m-zirconia, Nb_Zr–H_i, charge -1, spin 1/2, about C1 symmetry, nucleus: Nb with 1 H at 1.77 Å and 7 O at 2.08 to 2.34 Å, part of the defect and with the most spin by r2SCAN on HSE06 geometries (remark: transition-metal guests' couplings missed their lab check; the orbital term is left out, and may be large; in a test radical the isotropic part was over 25% off the all-electron value) => anisotropic hyperfine constant b of ⁹³Nb (A∥ = a + 2b) -85.9 MHz
4H-silicon carbide, Ti_i center, 4H polytype, charge +2, 2 unpaired electrons, no free-carrier scattering, 1e20 defects/cm³, averaged over directions by PBEsol (partly with r2SCAN force constants) + T-matrix and Boltzmann transport (remark: the same calculation in r2SCAN missed its lab check on dopants that give free carriers; the defect's scattering is probably a little low; leaves out scattering by the defect's spin or reorientation; from a small supercell, whose images affect the defect strongly; the force constants are rough) => κL reduction at 300 K 52 %, Δ(1/κ) at 300 K 2.6 m K/kW
hydrogenated amorphous SiCN with 21 atomic percent hydrogen (simulated as Si46N32C26H28), reaction Si-H + HBr → Si-Br + H2 of one molecule with one Si-H bond, at one 1.49 Å bond picked for a low transition state, with the attacked Si bonded to 1 H and 3 C, and the leaving H to 1 Si by transition-state theory on r2SCAN+rVV10 (remark: not checked against measurements; the glass is a bond-switching model; this glass's gap and easiest reactions may be those of defects; may be several orders of magnitude too high; no tunnelling or back reaction) => log₁₀ k (k in s⁻¹, from the reactant complex, 25 °C) 0.8, log10 of the reaction rate per bond in s⁻¹ at 25 °C, in equilibrium with the gas at 1 bar -4.3
β-gallium oxide (space group C2/m), N_O–Sn_Ga, charge +1, spin 1/2, on the Ga site with 6 O at a mean 2.00 Å and the O site with 3 Ga at a mean 1.87 Å, about Cs symmetry, nucleus: O with 3 Ga at 1.84 to 1.97 Å, 2.91 Å from the atom with the most spin by PBEsol on HSE06 geometries => isotropic ¹⁷O hyperfine constant A_iso -4.49 MHz, A_dip(¹⁷O) (A∥ = A_iso + 2A_dip) -8.09 MHz, electric quadrupole interaction constant eQV_zz/h of O-17 5.58 MHz, N↑ − N↓ in the atom's Voronoi cell 0.049 electrons
CO2 adsorbed on Rh(211) precovered with 7.5 O per nm², 1.07 nm² cell by r2SCAN+rVV10//rev-vdW-DF2 (remark: the same calculation in rev-vdW-DF2 missed its lab check on clean surfaces; the slab's lower magnetic state isn't used; it binds differently on the clean surface) => adsorption energy penalty vs. the clean surface (positive = weaker binding) 0.64 eV
gaseous CoCp(CO)(thf)⁻, doublet, in loosely held pieces, anion of: carbonyl(cyclopentadienyl)(tetrahydrofuran)cobalt by ωB97X-D3(BJ) => d_min(Co–C) 1.685 angstrom
perovskite CaTiO3 with 4 K for Ca and 4 Ta for Ti in 8 formula units, one quasi-random cell, stress-free, space group P1 by r2SCAN+rVV10 (remark: not checked against measurements) => mean Ta–X distance (X = bonded atom) 1.979 angstrom, minimum Ta bond distance d_min 1.950 angstrom, effective coordination number of Ta 6, maximum tantalum offset with respect to its site in the ideal structure 0.05 angstrom, maximum oxygen offset with respect to its site in the ideal structure 0.46 angstrom
α-quartz SiO2(0001), initially bare and closed by siloxane bridges, with 3.5 HCl per nm² added, recoil ejection of H from the surface, kick along the outward normal to the H atom, which has 1 H-O bond to the surface and is outermost, 1.44 nm² cell at 0 K by RPBE on r2SCAN geometries (remark: not checked against measurements) => neutral H removal energy at frozen geometry 5.27 eV
Co (space group P63/mmc), cleavage through a sheet of Ta on Co sites in the (0001) plane, 4.78 Ta per nm² or 1 per 4 primitive cells of the plane, neutral cell, cut between atomic planes 1.98 Å apart by DFT (PBEsol) => cohesive stress at a rigid separation of 0.25 Å 27.9 GPa, cohesive stress at a rigid separation of 0.45 Å 35.1 GPa, cohesive stress at a rigid separation of 0.55 Å 35.8 GPa, cohesive stress at a rigid separation of 0.65 Å 35.2 GPa, cohesive stress at a rigid separation of 0.9 Å 30.8 GPa, cohesive stress at a rigid separation of 1.4 Å 18.9 GPa
a-InGaZnO4 terminated by OH at an areal density of 6.9 nm⁻², band of the Ga-O stretch of O bonded to Ga and Si (mixed with the Si-O stretch of O bonded to Ga and Si; one mode per cell) at the reacting site before the step O-H* + O-SiH3* → (O)2SiH2* + H2 (earlier: SiH3(NiPr2) binds at O-H and loses NiPr2 as HNiPr2), 1.2 nm² cell by DFT (PBEsol) (remark: not checked against measurements; one small patch, and a learned potential made the glass; rough, from few k-points) => integrated IR absorption intensity per cell, summed over both in-plane polarisations 17 km/mol
OH-terminated m-HfO2(001) (7.6 bridging OH nm⁻²), surface O atom (bonded to 2 Hf, and to Zn of the adsorbate; 0.7 Å below the adsorbate-free surface's top heavy atom; one of 2 alike) beside the adsorbed product of the step O-H* + ZnEt2 → O-ZnEt* + C2H6, coverage 0.95 per nm² by r2SCAN ΔSCF on r2SCAN+rVV10 geometries (remark: its lab check passed, but had no case like this; the product may have lower forms) => EB(O 1s) (adsorbate-free surface E_vac = 0, calibrated to one experimental line) 534.85 eV, O 1s relative binding energy (substrate line set to zero) -0.45 eV, initial-state O 1s chemical shift referenced to the substrate signal -0.50 eV, final-state relaxation term in BE(O 1s) − BE(substrate O 1s) 0.05 eV
a free-standing (101) film of 6 cation layers cut from tetragonal (P42/nmc) ZrO2, indexed on a 3.6 × 3.6 × 5.2 Å cell, bare, doped with 1 La for Zr and 1 F for O per 45 Å² cell, dopants in the second cation layer by r2SCAN+rVV10 (remark: not checked against measurements) => lanthanum dissolution energy (hexagonal La2O3 + HF in, monoclinic ZrO2 + H2O out) -1.079 eV per La, change in the vacuum level difference across the slab relative to the undoped slab (surface closer to the dopants minus surface farther away) 0.29 eV
HZO (HfZrO4) (space group Pc), Y_Hf center, polar orthorhombic phase, Hf and Zr in alternate (001) planes, charge 0, spin 1/2, about C1 symmetry, nucleus: Zr with 7 O at 2.03 to 2.29 Å, 2.29 Å from the atom with the most spin by PBEsol on HSE06 geometries (remark: a lower, rearranged state exists; the defect's images may have set the spin's place) => CQ(⁹¹Zr) -33.5 MHz, N↑ − N↓ in the atom's Voronoi cell -0.004 electrons
pristine (10-10) face of GaN, ordered monolayer of the sulfonic acid C12H26O3S (R-SO3H → RSO3* + H*, R = dodecyl, H* on a surface anion), 2.43 molecules per nm², 2 per cell by rev-vdW-DF2 (remark: this kind of calculation missed its lab check) => film thickness from the topmost atom of the uncoated substrate to the topmost atom of the monolayer, ignoring hydrogen 9.5 angstrom
amorphous In-Ga-Zn-O (In:Ga:Zn = 5:1:6), O atom (neighbours Ga at 1.82 Å (which has 5 O), Zn at 1.94 Å (4 O), In at 2.10 Å (6 O)), defect-free, quenched sample 6, 1 eV broadening, energy scale calibrated to ZnO's measured peak by LAK with a full core hole on r2SCAN geometries (remark: such values missed their lab check; a learned potential made the glass) => O K-edge absorption onset at a cross section of 0.25 Mb 532.20 eV, O K-edge XAS centroid (528–548 eV) 538.45 eV, energy of the 1st of 2 peaks in the oxygen K-edge X-ray absorption spectrum 534.2 eV, O K-edge XAS peak position (peak 2 of 2) 539.1 eV
amorphous SiBCN with 8% H (modelled as Si28B24N54C8H10), reaction Si-N + CH3OH → Si-OCH3 + H-N of one molecule with one Si-N bond, at one 1.79 Å bond picked as typical, with the attacked Si bonded to 4 N, and the leaving N to 3 Si at angles of 114° and 132° to the bond by r2SCAN+rVV10 (remark: this method missed its lab check on reaction energies; the glass is a bond-switching model; other bonds change too; this glass's gap and easiest reactions may be those of defects; the attacked bond doesn't fully break) => Gibbs free energy of reaction at 25 °C with each gas at 1 bar 2.39 eV, Gibbs free energy of reaction at 400 °C with each gas at 1 bar 3.16 eV, Gibbs free energy of reaction at 900 °C with each gas at 1 bar 4.14 eV
cubic Y2O3 (space group Ia-3), F on O's site next to F on O's site, charge -1, spin 1/2, about C1 symmetry, nucleus: Y with 6 O at 2.25 to 2.37 Å, 3.67 Å from the atom with the most spin by hybrid DFT (HSE06) => N↑ − N↓ in the atom's Voronoi cell 0.127 electrons, PAW-sphere s spin population of the atom 0.005 electrons, atomic p spin population ρp (PAW sphere) 0.021 electrons, d contribution to the site's PAW-sphere spin magnetisation 0.060 electrons, f-orbital spin population in the atom's PAW sphere 0.004 electrons
bare Ge(100), with buckled dimers (p(2×2)), surface Ge atom (bonded to 3 Ge, and to S of the adsorbate; 0.7 Å below the adsorbate-free surface's top heavy atom) beside reacted SF4 (split into F2S (on Ge) and 2 × F (on Ge)), coverage 0.78 per nm² by r2SCAN+rVV10 (remark: other products may be lower) => minimum Ge–Ge bond length 2.44 angstrom, largest bonded Ge–Ge distance 2.56 angstrom, substrate–adsorbate bond distance d(Ge–S) 2.28 angstrom
the gas-phase oxidative addition Pt(CH3)2 + HF → PtH(CH3)2F by PBE0-D3(BJ)//ωB97X-D3(BJ) (remark: the same calculation in ωB97M-V missed its lab check on activation energies) => enthalpy barrier at 298 K with respect to the free reactants on the singlet potential energy surface 46.4 kJ mol⁻¹
a shorted capacitor of wurtzite Al0.67Sc0.33N (0001) between Ti-ended TiN(111) electrodes, 8 cation planes thick, ordered alloy with zigzag chains of the rarer cation, rock-salt TiN strained to fit the film, abrupt single-domain model, with 1/3 N removed and 1/3 O added for each outermost cation at its top interface, polarized toward the top interface, planes counted from the interface that the polarization points away from by r2SCAN+rVV10 (remark: not checked against measurements; the electrode is strained by up to 5.6%) => local density of states at the Fermi energy in cation plane 1 0.052 per eV per cation, local density of states at the Fermi energy in cation plane 2 0.0072 per eV per cation, local density of states at the Fermi energy in cation plane 3 0.00076 per eV per cation, local density of states at the Fermi energy in cation plane 4 0.00011 per eV per cation, local density of states at the Fermi energy in cation plane 5 8.1e-05 per eV per cation, local density of states at the Fermi energy in cation plane 6 0.00055 per eV per cation
amorphous In-Ga-O with In:Ga = 1:1, O atom (neighbours Ga at 1.98 Å (which has 5 O), In at 2.15 Å (6 O), In at 2.17 Å (6 O), In at 2.25 Å (5 O); 2.03 Å from the defect) at an O vacancy holding one H (charge +1; as H on metal; the missing O was bonded to 2 In and 2 Ga; nearest metals Ga at 1.6 Å, In at 2.2 Å, In at 2.3 Å, Ga at 2.6 Å and Ga at 3.6 Å) by r2SCAN ΔSCF (remark: not checked against measurements; a learned potential made the glass; without the cell's charged background, about 0.2 eV higher per unit of positive charge) => ΔBE(O 1s) relative to the O mean in the defect-free film 0.01 eV
tantalum (Ta) (space group P42/mnm), C trapped at a vacancy, the lowest of the inequivalent Ta sites, C next to 7 Ta, host Ta displaced off the lattice sites by DFT (r2SCAN) (remark: rough, from a coarse k-mesh) => relaxation volume -6.4 Å³
amorphous In-Ga-Zn-O (In:Ga:Zn = 3:2:1), 36 In atoms, defect-free, quenched sample 5 by DFT (r2SCAN) (remark: not checked against measurements; a learned potential made the glass) => initial-state In 1s core-level shift (CLS) from the mean binding energy of all In sites, averaged over the 3 with 4 O nearest neighbours 0.32 eV, initial-state In 1s core-level shift (CLS) from the mean binding energy of all In sites, averaged over the 7 with 5 O nearest neighbours 0.10 eV, initial-state In 1s core-level shift (CLS) from the mean binding energy of all In sites, averaged over the 26 with 6 O nearest neighbours -0.06 eV
Si–Si bond oxidation by ClO⁻ in water at a SiHF-Si edge site of the H-capped Si10 cage cluster modeling Si(100), 3 further explicit waters, etchant at 1 mol/L, multistep oxidation by B3LYP-D4/C-PCM (remark: this method missed its lab check; only the oxidant's O transfer was searched, and its Cl transfer may be much faster) => free energy difference at 25 °C between the two points that fix the ωB97M-V barrier (upper minus lower) 45.2 kJ mol⁻¹
hydrogenated amorphous silicon, with 10% H (modelled as H12Si108), reaction Si-Si + H2S → Si-SH + H-Si of one molecule with one Si-Si bond, at one 2.35 Å bond picked for a low transition state, with the attacked Si bonded to 4 Si, and the leaving Si to 4 Si at angles of 99°, 104° and 119° to the bond, in the product by r2SCAN+rVV10 (remark: a learned potential made the glass; other bonds change too) => internuclear distance r(Si–Si), attacked atom to leaving atom 3.08 angstrom, Si···S separation of the attacked centre and the guest molecule's S 2.12 angstrom, distance between the attacking molecule's sulfur and the transferring hydrogen 3.03 angstrom, separation between the departing silicon and the hydrogen being transferred 1.60 angstrom
TiSi2 (space group Cmcm), Mn on Ti's site by optB86b-vdW on r2SCAN geometries (remark: not checked against measurements) => Mn impurity formation energy, referenced to bulk Mn and bulk Ti 2.07 eV
amorphous In-Ga-O with In:Ga = 1:5, O atom (bonded to 1 In and 2 Ga at 1.82 to 2.18 Å), defect-free, quenched sample 6 by HSE06 on r2SCAN geometries (remark: such values missed their lab check; a learned potential made the glass) => ¹⁷O quadrupole coupling C_Q (eQV_zz/h) 5.57 MHz
scandium aluminum nitride ScAl7N8 (space group Cm), Cd_Al center, an ordered alloy, on the 2a site with 4 N neighbours at a mean 1.91 Å by r2SCAN with HSE06 band edges (remark: the host's gap may be too narrow; this method missed its lab check) => (0/−) defect level above the top of the valence band 1.19 eV, (0/−) defect level below the bottom of the conduction band 4.15 eV
the third transition state in the aqueous cleavage of the Si-O bond of Si(CF3)(OH)2-OSiH3 (a cluster model of a low-k film or a silane's monolayer) by water (helped by H3PO4), 3 further explicit waters, etchant at 1 mol/L, associative path; at this point: H transfer by ωB97M-V/SMD//B3LYP-D4 => Wiberg bond index (WBI) for the Si-O bond to the departing group 0.43, IAO-derived charge of the silicon center 1.73 e, net atomic charge of the leaving O from IAO population analysis -0.90 e
the gas-phase ligand exchange AlH(CH3)2 + SiCl(CH3)3 → AlH(CH3)Cl + Si(CH3)4 by transition-state theory with Eckart tunneling on ωB97M-V//ωB97X-D3(BJ) (remark: not checked against measurements) => common logarithm of the limiting high-pressure reaction probability per collision at 100 °C -18.2, common logarithm of the limiting high-pressure reaction probability per collision at 200 °C -15.7, common logarithm of the limiting high-pressure reaction probability per collision at 300 °C -14.0, common logarithm of the limiting high-pressure reaction probability per collision at 400 °C -12.8
dissociation step *CH3C → *CH3 + *C on the Al-terminated (100) facet of NiAl by rev-vdW-DF2 (remark: this method missed its lab check) => forward barrier Ea,fwd, referenced to the adsorbed reactant 1.43 eV
non-crystalline HfO2 layer over a non-crystalline InGa3Zn2O8 underlayer, In atom (bonded to 4 O at 2.02 to 2.15 Å; 2.9 Å from the defect's centre; 2.5 Å into the amorphous InGa3Zn2O8 from the interface) at an O vacancy with added N (charge +4; spin moment 1 μB; at the interface) in a stack by PBEsol ΔSCF on HSE06 geometries (remark: atoms' shifts narrowly missed their lab check; one small model of the interface; includes a wider rearrangement of the stack; atoms move off their sites) => In 3d core-level shift in the initial-state approximation, relative to the average for atoms inside the amorphous InGa3Zn2O8 in the absence of the defect 0.73 eV, screening contribution to the In 3d binding-energy shift with respect to the average inside the a-InGa3Zn2O8 without the defect -0.08 eV